Within rev-vdW-DF2, the reaction CH2CHCH2O* → CH2CHCH2* + O* on Ru(0001) (remark: this method missed its lab check) is found to have an activation barrier from the adsorbed reactant of 0.60 eV. the loss of one H atom from adsorbed MoHOF<sub>3</sub> to the Mo(110) surface, leaving MoOF<sub>3</sub>* and H* was studied in RPBE//rev-vdW-DF2, where its activation barrier from the adsorbed reactant equals 0.31 eV.